Simulation summary

- Rh(NH<sub>2</sub>)F<sub>5</sub> + NH<sub>3</sub> → Rh(NH<sub>2</sub>)<sub>2</sub>F<sub>4</sub> + HF protolysis transition state in the gas phase, quartet path: ωB97X-D3(BJ) H-F distance (forming bond) 0.98 Å, H-F Mayer bond order (forming bond) 0.81
- Cl-capped Ge(100)-(2×1) dimer surface, one Cl per dimer atom, after F substitution of 1.6 Cl per square nanometre, 1.28 nm² cell: r²SCAN+rVV10 (remark: this method missed its lab check on level shifts) highest occupied level of the slab's upper half (relative to vacuum) -6.55 eV, lowest unoccupied level of the slab's upper half (relative to vacuum) -5.21 eV
- HfZrO4 in Cmmm, interstitial Mn, with the pure elements as reservoirs: r²SCAN with HSE06 band edges (remark: a lower state may be missing; not checked against measurements) formation energy with Fermi level in mid gap 0.02 eV, most stable charge with Fermi level in mid gap 3 e
- Si(001)-2×1 with all other surface sites capped by H, band of the symmetric Ge-H stretch of GeH2 bonded to two Ge (one mode per cell) at the reacting site after the step Ge2H6(g) → Ge2H5* + H* (at the two atoms of one dimer (bare Si and bare Ge)), 2.4 nm² cell: GGA-PBEsol (remark: not checked against measurements; the product may have lower forms; rough, from few k-points) infrared intensity (per cell, summed over both in-plane directions) 89 km/mol
- the reaction Mo((CH3)3CN)2Cl2* + Si* → Mo((CH3)3CN)2Cl* + SiCl* on Mo(110) precovered with 11.4 Si per nm², 1.75 nm² cell: RPBE//rev-vdW-DF2 (remark: the surface itself rearranges; an adsorbed state may be short-lived) activation barrier from the separately adsorbed reactants 0.51 eV
- Sb2Te3, recoiling Sb atom, tetradymite structure, bonded to 6 Te, 140-atom cell at 0 K, at r2SCAN+rVV10's lattice, kicked along [-1 0.13 0.87 0.07], 18° from pointing at a bonded neighbour, on a line that passes 0.9 Å from the Te atom 2.8 Å ahead, one trajectory after a recoil of 32.6 eV: r²SCAN molecular dynamics kinetic energy of the struck atom (at 864.06 fs) 0.06 eV, kinetic energy of the struck atom (at 1291.56 fs) 0.00 eV
- aqueous oxidation of the Si-Si bond of SiF3-SiH2BH3⁻ (a cluster model of boron-doped silicon) by HO2⁻, 3 further explicit waters, etchant at 1 mol/L, multistep oxidation: r²SCAN-D4/SMD//B3LYP-D4 (remark: this method missed its lab check; the change with temperature is unreliable; continuum solvation is poor at so high a charge) log10 of the Eyring rate per bond in s⁻¹ (80 °C, 1 mol/L of etchant) 7.8
- Se on S's site beside a vacancy of S across the layer in free-standing monolayer 2H-MoS2: r²SCAN+rVV10 (remark: not checked against measurements) formation energy when neutral (from solid Se and α-S) 3.41 eV
- the aqueous cleavage of the Si-N bond of Si(CH3)3-NHSiH3 (a cluster model of SiCN) by H2PO4⁻, 3 further explicit waters, etchant at 1 mol/L, direct path with no adduct: ωB97M-V/C-PCM//B3LYP-D4 (remark: this method missed its lab check; ωB97M-V's Si-N barriers are far below those from measured etch rates) Gibbs energy barrier at 25 °C (largest rise from the reactants or any minimum reached first) 115.2 kJ/mol, log10 of the Eyring rate per bond in s⁻¹ (25 °C, 1 mol/L of etchant) -7.4
- near-interfacial C_i defect in an a-Al<sub>2</sub>O<sub>3</sub>/a-InGa<sub>3</sub>Zn<sub>2</sub>O<sub>8</sub> stack, 0.8 Å into the amorphous InGa3Zn2O8 from interface 2, bonded to 1 Ga + 2 O at charge +2, bonded to 1 Ga + 1 In + 1 O at charge 0: HSE (remark: one site in one model; this method missed its lab check) isotropic C-13 hyperfine coupling of the atom with the most spin (charge state +1) -18.4 MHz
- wurtzite ZnO, complex formed by zinc-site silver and an oxygen vacancy defect, charge 0, spin 1/2, about Cs symmetry, nucleus: O with 4 Zn at 1.94 to 2.01 Å, 4.06 Å from the atom with the most spin, mean of 2 alike: PBEsol on HSE06 geometries (remark: this charge is never the stable one) isotropic ¹⁷O hyperfine coupling a -9.64 MHz, axial ¹⁷O hyperfine coupling b (A∥ = a + 2b) -3.93 MHz, quadrupole coupling eQVzz/h of ¹⁷O -0.74 MHz, net spin on the atom (in its Voronoi cell) 0.026 electrons
- wurtzite AlN in P6<sub>3</sub>mc, complex formed by aluminum-site boron and the nitrogen self-interstitial, charge 0, spin 1/2, about Cs symmetry, nucleus: Al with 5 N at 1.86 to 2.28 Å, 2.28 Å from the atom with the most spin, mean of 2 alike: HSE (remark: the isotropic part lacks core polarization) isotropic ²⁷Al hyperfine coupling a 20.7 MHz, axial ²⁷Al hyperfine coupling b (A∥ = a + 2b) 2.87 MHz
- Ge vacancy near the interface of a HfO<sub>2</sub>/SiO<sub>2</sub> bilayer on Si<sub>0.75</sub>Ge<sub>0.25</sub>(001) strained to match Si, 4.5 Å into the Si0.75Ge0.25 from interface 4, the lower (001) face of Si0.75Ge0.25 against SiO2, at a site bonded to 1 Ge + 3 Si: HSE (remark: one site in one model) net spin moment (charge state +2) 0.00 μB, shortest distance across the vacancy, Si-Ge (charge state +2) 2.90 Å
- clean Ir(111), ordered monolayer of the alkyne C12H5F17 (R-C≡CH → RCC* + ½ H2, R = 1H,1H,2H,2H-perfluorodecyl), 2.24 molecules per nm², 1 per cell: r²SCAN+rVV10 on rev-vdW-DF2 geometries (remark: this kind of calculation missed its lab check; such changes were mostly too negative) change in work function on coating -0.51 eV
- 4H-SiC in P6<sub>3</sub>mc, complex formed by a carbon antisite on the silicon site and carbon-site nitrogen, 4H polytype, charge -1, Cs symmetry: PBEsol at r²SCAN's lattice mean distance from C to 3 C neighbours (for the defect's C) 1.579 Å, mean distance from N to 3 Si neighbours (for the defect's N) 1.775 Å
- beta-Si<sub>3</sub>N<sub>4</sub> in P6<sub>3</sub>/m, complex formed by a silicon antisite on the nitrogen site and a silicon antisite on the nitrogen site, charge -1, spin 1/2, on the N site with 3 Si at a mean 1.73 Å and the N site with 3 Si at a mean 1.73 Å, about C1 symmetry, nucleus: Si with 3 N at 1.75 to 1.81 Å and 1 Si at 2.17 Å, with the most spin: PBEsol on HSE06 geometries (remark: this charge is never the stable one) net spin on the atom (in its Voronoi cell) 0.220 electrons
- amorphous Ga-Zn oxide (Ga:Zn = 1:1), O atom (neighbours Ga at 1.81 Å (which has 4 O), Ga at 1.84 Å (4 O), Zn at 2.11 Å (4 O); 3.52 Å from the defect) at an O vacancy (charge +2; the missing O was bonded to 2 Ga and 1 Zn; nearest metals Zn at 2.5 Å, Ga at 2.9 Å, Ga at 2.9 Å, Zn at 2.9 Å and Ga at 3.1 Å): r²SCAN with half a core hole (remark: such values missed their lab check; a learned potential made the glass; includes a lasting rearrangement of the glass) shift of the onset of the O K-edge absorption (relative to the same atom without the defect) -0.81 eV, shift of the centroid of the O K-edge absorption (relative to the same atom without the defect) -0.44 eV
- amorphous 3:2:1 indium-gallium-zinc oxide, In atom (bonded to 6 O; to 5 O without the defect; 2.60 Å from the defect) at interstitial H (charge +1; as a hydroxyl; nearest metals In at 2.6 Å, In at 2.7 Å, In at 2.7 Å, Ga at 2.8 Å and In at 3.0 Å): r²SCAN (remark: such values missed their lab check, which had only other elements; a learned potential made the glass) quadrupole coupling C_Q of ¹¹⁵In -262 MHz, field-gradient asymmetry η 0.27
- unpassivated GaP(110) surface, etch step *GaCl + Cl2(g) → *GaCl-Cl + Cl (on 1 P), where Cl is shared with Ga (Cl2 splitting its Cl-Cl bond; once the site has reacted with 1 Cl2), 1.25 nm² cell: rev-vdW-DF2//r²SCAN+rVV10 (remark: not checked against measurements) adsorption energy before reaction (negative if bound) -0.60 eV, reaction energy (from the separated reactants to the product) -2.03 eV
- the second transition state in the aqueous cleavage of the Si-N bond of Si(CH3)(NH2)2-NHSiH3 (a cluster model of SiCN) by HO2⁻ (keeping its O-O bond), 3 further explicit waters, etchant at 1 mol/L, associative path; at this point: H transfer: B3LYP-D4/C-PCM Si-N distance (bond to the leaving group) 1.983 Å, magnitude of the imaginary frequency 1052 cm-1
- wurtzite GaN, complex formed by gallium-site manganese and a nitrogen vacancy defect, charge 0, spin 5/2, about Cs symmetry, nucleus: Ga with 4 N at 1.92 to 1.96 Å, 3.29 Å from the atom with the most spin, mean of 2 alike: PBEsol on HSE06 geometries quadrupole coupling eQVzz/h of ⁶⁹Ga -6.72 MHz, net spin on the atom (in its Voronoi cell) 0.010 electrons
- a single Ni adatom at an A step (with a square microfacet) of Rh(111): transition-state theory on r²SCAN+rVV10 with PBEsol's prefactor (remark: this method missed its lab check on barriers; the slab's magnetism may be an artefact) rate per path of hopping on the terrace (25 °C) 1.6e+09 s⁻¹, rate per path of hopping on the terrace (100 °C) 7e+09 s⁻¹, rate per path of hopping on the terrace (250 °C) 3.8e+10 s⁻¹, rate per path of hopping on the terrace (400 °C) 9.7e+10 s⁻¹
- cubic SrTiO<sub>3</sub> (Pm-3m) with F/(F+O) = 1.23% (6.2×10²⁰ cm⁻³), periodic array of neutral dopants, at the undoped r2SCAN lattice: r²SCAN (remark: not checked against measurements; forms that distort the whole host were lower) change from spin-orbit coupling in the Fermi level's depth in the band (undoped host with as many electrons in rigid bands) 0.009 eV
- free-standing (001) slab of polar orthorhombic (Pca21) ZrO<sub>2</sub> with 6 cation layers, polar axis c, 1×2 cell, with 2 × (OH⁻ added on the positive face and H⁺ added on the negative face), doped with 1 Ce for Zr per 53 Å² cell, dopants in the outermost cation layer at the polarization's positive face: r²SCAN on r²SCAN+rVV10 geometries (remark: the same calculation in r2SCAN+rVV10 missed its lab check) segregation energy from the film's middle (negative if favorable) -0.586 eV per Ce
- protolytic elimination of HCl from MoOClI<sub>3</sub> + HI to form MoOI<sub>4</sub> in the gas phase: ωB97X-D3(BJ) reaction entropy at 298 K and 1 bar -4.3 J/(mol K), zero-point contribution to the reaction enthalpy 0.4 kJ/mol
- BAs in F-43m, in compression along [111], other stresses relaxed: r²SCAN transverse strain (perpendicular to the load and to [1-10], at 0.8% compressive strain) 0.1 %, transverse strain (perpendicular to the load and to [1-10], at 2% compressive strain) 0.2 %, transverse strain (perpendicular to the load and to [1-10], at 4% compressive strain) 0.4 %, transverse strain (perpendicular to the load and to [1-10], at 6% compressive strain) 0.7 %, transverse strain (perpendicular to the load and to [1-10], at 8% compressive strain) 1.0 %, transverse strain (perpendicular to the load and to [1-10], at 10% compressive strain) 1.4 %
- amorphous 2:1:3 indium-gallium-zinc oxide, Zn atom (neighbours O at 1.98, 2.00, 2.17 and 2.18 Å; H at 1.67 Å; nearest metal Zn at 2.64 Å; 1.67 Å from the defect) at an O vacancy with one H 2.6 Å away (charge -1; as H on metal; the missing O was bonded to 3 In and 1 Zn; the metals nearest to the vacant site are In at 1.8 Å, Zn at 2.3 Å, In at 2.3 Å, In at 2.6 Å and Zn at 2.8 Å): HSE06 on r²SCAN geometries (remark: such values missed their lab check; a learned potential made the glass; it may ionize in a larger cell; metals trap two of the electrons, and in HSE06 such forms are almost never as stable as charge +1) quadrupole coupling C_Q of ⁶⁷Zn 12.3 MHz, field-gradient asymmetry η 0.25
- Si(CH<sub>3</sub>)<sub>3</sub>(OC(CH<sub>3</sub>)(CHC(CH<sub>3</sub>)(O)))/Pt(111): rev-vdW-DF2 shortest bond from adsorbate O to surface Pt 2.17 Å, shortest bond from adsorbate C to surface Pt 2.12 Å, longest C-C bond length within the adsorbate 1.54 Å, longest C-O bond length within the adsorbate 1.37 Å, O-Si bond length within the adsorbate 1.69 Å, longest Si-C bond length within the adsorbate 1.88 Å
- the first intermediate in the aqueous cleavage of the Si-O bond of Si(C6H5)(OH)2-OSiH3 (a cluster model of a low-k film or a silane's monolayer) by water (helped by H3PO4), 3 further explicit waters, etchant at 1 mol/L, associative path; at this point: adduct: B3LYP-D4/C-PCM Si-O distance (bond to the leaving group) 1.727 Å
- amorphous In-Ga oxide (In:Ga = 2:1), In atom (bonded to 6 O; to 5 O without the defect; 3.72 Å from the defect) at an O vacancy with one H 4.4 Å away (charge +1; as H on metal; the missing O was bonded to 1 In and 2 Ga; the metals nearest to the vacant site are Ga at 2.1 Å, Ga at 2.5 Å, In at 2.7 Å, In at 3.1 Å and Ga at 3.2 Å): r²SCAN (remark: not checked against measurements; a learned potential made the glass; without the cell's charged background, about 0.2 eV higher per unit of positive charge; with the core hole its sign may differ) initial-state In 1s binding-energy shift (relative to its element's mean in the defect-free film) -0.07 eV, initial-state In 1s binding-energy shift (relative to the same atom without the defect) -0.06 eV
- iridium silicide (IrSi) in Pnma, argon interstitial, most stable site, Ar next to 4 Ir and 5 Si, host Si/Ir displaced off the lattice sites, Ar taken from Ar gas: PBEsol on rescaled r²SCAN geometries (remark: not checked against measurements; the small cell strains the interstitial, raising its energy) solution energy (without zero-point energy) 8.02 eV, solution energy (with zero-point energy from r2SCAN) 8.07 eV
- In-Ga-O in the amorphous phase (In:Ga at. ratio 1:1), Ga atom (bonded to 4 O; 3.00 Å from the defect) at interstitial H (charge -1; as a hydroxyl; nearest metals Ga at 2.4 Å, In at 2.5 Å, In at 2.6 Å, Ga at 2.6 Å and Ga at 2.8 Å): LAK on r²SCAN geometries (remark: such values missed their lab check; a learned potential made the glass; it may ionize in a larger cell; metals trap two of the electrons, and in HSE06 such forms are almost never as stable as charge +1; includes a lasting rearrangement of the glass) quadrupole coupling C_Q of ⁷¹Ga 25.8 MHz